Calculated properties

formula	symmetry	case	theory	remark	result
SnGeSSe	Pm	neutral S vacancy (site 4 of 4), 32-atom cell, from the pure elements	hybrid DFT (HSE06)	doubtful: it includes the strain energy of another functional's geometry	formation energy E_f 1.48 eV
CrZn3Ir5	Imm2	-	DFT (LDA)	-	net magnetic moment μ 0.10 μB/atom
IrCo	Pnma	(0 1 0)-oriented surface, 8.4 Å film	DFT (r2SCAN)	-	surface energy per unit area 2.21 J/m²
YSc2Al3N6	P-3m1	V_Sc× center, 48-atom cell, from the pure elements	DFT-PBEsol	-	formation energy E_f 9.40 eV